DFT results

PbSrHf2O6 (lead strontium hafnium oxide) (#123) / revPBE (remark: doubtful) / electron band mass 0.84 m_e